DFT results

According to SCAN+rVV10, Mg3VRh4(110) (space group No. 123) (slab thickness = 10.8 Å) has a WF of 4.44 eV.
According to BEEF-vdW, a copper atom occupying a silver lattice site in Ba4MgAg2 (space group No. 194) (1 of 12 replaced) has a density of states within about 0.4 eV of the Fermi energy of 0.985 states/eV per atom.
According to MGGAC, LiGaSe2 (space group I-42d) has a hole effective mass (harmonic mean over directions) of 0.575 mₑ and a median optical excitation energy of 6.865 eV.
At the PBEsol+DMFT level, substitutional titanium in hcp cobalt (space group No. 194) (doped with 6.25% titanium) shows a largest local d moment surviving at long times in the paramagnet of 0.649 μ_B and a largest instantaneous d-shell moment m_inst of 1.613 μ_B.
According to r²SCAN, CuBiSF2(100) (space group No. 63) (slab thickness = 7.7 Å) has a surface energy per unit area of 0.28 J/m^2.
At the PBEsol+SOC level, a samarium atom occupying an yttrium lattice site in YScGa (space group No. 129) (1 of 8 replaced) shows a max. atomic spin moment ms of 5.471 μ_B and a largest absolute orbital contribution to an atom's magnetic moment of 2.092 μ_B.
According to HSE06, ordered HgS0.4Te0.6(100) (space group No. 119) (slab thickness = 6.7 Å) (remark: doubtful: the cell's symmetry or starting geometry may have kept it from a lower structure) has a computed minimum direct energy gap of 0.900 eV.
According to r2SCAN+SOC, PtAu4Ag (space group No. 65) has a density of states within about 0.4 eV of the Fermi energy of 0.308 states/eV per atom.
At the HSE06 level, neutral antisite phosphorus on the copper sublattice (next to 12 Cu) in Cu7P (space group No. 225) (cell size N_atoms = 32) shows a density of states within about 0.4 eV of the Fermi energy of 0.205 states/eV per atom.
At the N12 level, Cu2SnTe3 (space group Cm) shows a density of states within about 0.4 eV of the Fermi energy of 0.217 states/eV per atom.
At the r²SCAN level, Co11Pd3 (space group No. 156) shows a density of states within about 0.4 eV of the Fermi energy of 0.744 states/eV per atom, a spin polarization around the Fermi energy of -64.00 % and a max. atomic spin moment ms of 1.936 μ_B.
According to MACE-MPA-0 (machine-learned potential), Pd2Cu2Sn (space group C2/m) (remark: without LO-TO splitting) has a highest optical phonon frequency at Γ of 181 1/cm.
According to HSE06, SrAu2Ag2(100) (space group No. 139) (slab thickness = 8.3 Å) (remark: doubtful) has a density of states within about 0.2 eV of the Fermi energy of 0.346 states/eV per atom.
At the r²SCAN level, Na2HOBr(010) (space group No. 11) (slab thickness = 7.4 Å) shows an E_vac − E_CBM of 1.66 eV.
At the HSE06 level, Ga2SiGeO6 (space group P31m) shows a V/N of 12.0 Å³ per atom.
At the HSE06 level, a neutral vacant titanium site in Hf3Ti2Ge3 (space group No. 193) (cell size N_atoms = 32) shows a density of states within about 0.4 eV of the Fermi energy of 0.409 states/eV per atom.
According to HISS, a (10-10) film of RuCoCu (about 9 Å thick, with Pt for the outermost Cu) (remark: doubtful) has a WF of 4.64 eV.
According to vdW-DF3-opt1, La2RhSn4(010) (space group No. 38) (slab thickness = 11.5 Å) has a density of states within about 0.2 eV of the Fermi energy of 0.774 states/eV per atom.
At the HISS level, a thin film exposing the (001) face of YAgS2 (thickness: approx. 12 Å, indexing: ordered cell, substitution: Se for outermost S) shows an E_vac − E_CBM of 3.40 eV.
At the r2SCAN+SOC level, Cu3AsS4 (space group No. 215) shows a density of states within about 0.4 eV of the Fermi energy of 0.360 states/eV per atom.
According to r²SCAN, a neutral vacant lanthanum site in La6TaO12 (space group No. 148) (38-site supercell, all Δμ = 0 relative to the elemental phases) has a defect formation energy of 14.82 eV.
At the r²SCAN level, ScHfAg(001) (space group No. 62) (slab thickness = 6.0 Å) shows a surface energy per unit area of 2.18 J/m^2.
At the GGA-PBEsol level, Ag3Zn3Al2 (space group No. 12) shows a V/N of 15.7 Å³ per atom.
At the HISS level, F substituting for O in CaTiO3 (space group R-3) (1 in 24) (remark: doubtful) shows a computed largest Eg near the Fermi energy of 3.180 eV. Experiment gives undoped CaTiO3 (perovskite, Pnma) a band gap of 3.5 eV (approximate).